Calculated properties

Compound, System, Theory, Remark, Result
InGaZnO4 (R3m) with Hf on 6.25% of the Ga sites (7.7×10²⁰ cm⁻³), "crystal with Ga and Zn in separate layers, periodic array of neutral dopants, at the undoped r2SCAN lattice, no spin-orbit coupling", LAK on r2SCAN geometries, the same calculation in HSE06 missed its lab check, electron optical mass parallel to c for the rigid-band host at equal carrier concentration 0.400 mₑ; basal-plane (⊥ c) electron conductivity mass of the pristine host under equivalent rigid-band n-type doping 0.391 mₑ
InGaZnO4 (R3m) doped with zirconium to 4.9×10²⁰ atoms/cm³ (4% of the gallium sites), "crystal with Ga and Zn in separate layers, periodic array of neutral dopants, at the undoped r2SCAN lattice, no spin-orbit coupling", LAK on r2SCAN geometries, the same calculation in HSE06 missed its lab check, electron optical mass parallel to c for the rigid-band host at equal carrier concentration 0.361 mₑ; basal-plane (⊥ c) electron conductivity mass of the pristine host under equivalent rigid-band n-type doping 0.358 mₑ
Mo-site-doped 2H-MoSe2 (P63/mmc) with an atomic ratio Ta/(Mo + Ta) of 3.12% (5.0×10²⁰ cm⁻³), "bulk layered crystal, periodic array of neutral dopants, at the undoped r2SCAN+rVV10 lattice, no spin-orbit coupling", LAK on r2SCAN+rVV10 geometries, the same calculation in HSE06 missed its lab check, optical mass for E ∥ c in the rigid-band model of the undoped crystal at matched hole density 1.34 mₑ; Drude optical mass transverse to c for the rigid valence bands of the undoped host with the same number of holes 0.872 mₑ
hexagonal GaN (P63mc) in which Sn substitutes for 2.08% of the Ga (dopant concentration 9.2×10²⁰ cm⁻³), "periodic array of neutral dopants, at the undoped r2SCAN lattice, no spin-orbit coupling", DFT (r2SCAN), the same calculation in HSE06 missed its lab check, electron optical mass parallel to c for the rigid-band host at equal carrier concentration 0.389 mₑ; basal-plane (⊥ c) electron conductivity mass of the pristine host under equivalent rigid-band n-type doping 0.437 mₑ
"Al-substituted Si3Ge (P-4m2, 2.08% of Ge atoms replaced, dopant density 2.5×10²⁰ cm⁻³)", "ordered alloy, periodic array of neutral dopants, at the undoped r2SCAN lattice, no spin-orbit coupling", TASK on r2SCAN geometries, the same calculation in HSE06 missed its lab check, optical mass for E ∥ c in the rigid-band model of the undoped crystal at matched hole density 0.284 mₑ; Drude optical mass transverse to c for the rigid valence bands of the undoped host with the same number of holes 0.287 mₑ
Si3Ge (P-4m2) with Bi on 2.08% of the Ge sites (2.5×10²⁰ cm⁻³), "ordered alloy, periodic array of neutral dopants, at the undoped r2SCAN lattice, no spin-orbit coupling", LAK on r2SCAN geometries, the same calculation in HSE06 missed its lab check, electron optical mass parallel to c for the rigid-band host at equal carrier concentration 0.359 mₑ; basal-plane (⊥ c) electron conductivity mass of the pristine host under equivalent rigid-band n-type doping 0.515 mₑ
ZnO (P63mc) with Ge on 2.78% of the Zn sites (1.2×10²¹ cm⁻³), "periodic array of neutral dopants, at the undoped r2SCAN lattice, no spin-orbit coupling", DFT (r2SCAN), the same calculation in HSE06 missed its lab check, electron optical mass parallel to c for the rigid-band host at equal carrier concentration 0.551 mₑ; basal-plane (⊥ c) electron conductivity mass of the pristine host under equivalent rigid-band n-type doping 0.573 mₑ
"hexagonal SiC (4H, P6₃mc) containing 7.6×10²⁰ Al atoms/cm³ in place of 1.56% of the Si atoms", "periodic array of neutral dopants, site beside 4 C (hexagonal), at the undoped r2SCAN lattice, site symmetry 3m, no spin-orbit coupling", HSE06 on r2SCAN geometries, "this method missed its lab check; another form is close in energy, and other methods may prefer it", optical mass for E ∥ c in the rigid-band model of the undoped crystal at matched hole density 1.01 mₑ; Drude optical mass transverse to c for the rigid valence bands of the undoped host with the same number of holes 1.08 mₑ
InGaZnO4 in the R3m structure with 11.1% Ti occupancy of the Zn positions (dopant density 1.4×10²¹ cm⁻³), "crystal with Ga and Zn in separate layers, periodic array of neutral dopants, at the undoped r2SCAN lattice, no spin-orbit coupling", TASK on r2SCAN geometries, the same calculation in HSE06 missed its lab check, electron optical mass parallel to c for the rigid-band host at equal carrier concentration 0.557 mₑ; basal-plane (⊥ c) electron conductivity mass of the pristine host under equivalent rigid-band n-type doping 0.444 mₑ
"ZnO (hexagonal, P63mc) with 6.25% Si occupancy on the Zn site (2.6×10²¹ cm⁻³)", "periodic array of neutral dopants, at the undoped r2SCAN lattice, no spin-orbit coupling", HSE06 on r2SCAN geometries, this method missed its lab check, electron optical mass parallel to c for the rigid-band host at equal carrier concentration 0.639 mₑ; basal-plane (⊥ c) electron conductivity mass of the pristine host under equivalent rigid-band n-type doping 0.683 mₑ
InGaZnO4 in the R3m structure with 25% Sn occupancy of the Ga positions (dopant density 3.1×10²¹ cm⁻³), "crystal with Ga and Zn in separate layers, periodic array of neutral dopants, at the undoped r2SCAN lattice, no spin-orbit coupling", TASK on r2SCAN geometries, the same calculation in HSE06 missed its lab check, electron optical mass parallel to c for the rigid-band host at equal carrier concentration 1.07 mₑ; basal-plane (⊥ c) electron conductivity mass of the pristine host under equivalent rigid-band n-type doping 0.549 mₑ
ZnO (P63mc) with I on 6.25% of the O sites (2.6×10²¹ cm⁻³), "periodic array of neutral dopants, at the undoped r2SCAN lattice, no spin-orbit coupling", DFT (r2SCAN), the same calculation in HSE06 missed its lab check, electron optical mass parallel to c for the rigid-band host at equal carrier concentration 0.570 mₑ; basal-plane (⊥ c) electron conductivity mass of the pristine host under equivalent rigid-band n-type doping 0.592 mₑ
InGaZnO4 (R3m) with Zr on 11.1% of the Ga sites (1.4×10²¹ cm⁻³), "crystal with Ga and Zn in separate layers, periodic array of neutral dopants, at the undoped r2SCAN lattice, no spin-orbit coupling", HSE06 on r2SCAN geometries, this method missed its lab check, electron optical mass parallel to c for the rigid-band host at equal carrier concentration 0.534 mₑ; basal-plane (⊥ c) electron conductivity mass of the pristine host under equivalent rigid-band n-type doping 0.424 mₑ
InGaZnO4 (R3m) with Al on 4% of the Zn sites (4.9×10²⁰ cm⁻³), "crystal with Ga and Zn in separate layers, periodic array of neutral dopants, at the undoped r2SCAN lattice, no spin-orbit coupling", LAK on r2SCAN geometries, the same calculation in HSE06 missed its lab check, electron optical mass parallel to c for the rigid-band host at equal carrier concentration 0.361 mₑ; basal-plane (⊥ c) electron conductivity mass of the pristine host under equivalent rigid-band n-type doping 0.358 mₑ
Se-site-doped 2H-MoSe2 (P63/mmc) with an atomic ratio As/(Se + As) of 2.08% (6.7×10²⁰ cm⁻³), "bulk layered crystal, periodic array of neutral dopants, at the undoped r2SCAN+rVV10 lattice, no spin-orbit coupling", LAK on r2SCAN+rVV10 geometries, the same calculation in HSE06 missed its lab check, optical mass for E ∥ c in the rigid-band model of the undoped crystal at matched hole density 1.26 mₑ; Drude optical mass transverse to c for the rigid valence bands of the undoped host with the same number of holes 0.896 mₑ
4H-SiC (P63mc) with Al on 2.78% of the Si sites (1.3×10²¹ cm⁻³), "periodic array of neutral dopants, site beside 4 C (hexagonal), at the undoped r2SCAN lattice, site symmetry 3m, no spin-orbit coupling", DFT (r2SCAN), "the same calculation in HSE06 missed its lab check; another form is close in energy, and other methods may prefer it", optical mass for E ∥ c in the rigid-band model of the undoped crystal at matched hole density 0.988 mₑ; Drude optical mass transverse to c for the rigid valence bands of the undoped host with the same number of holes 1.11 mₑ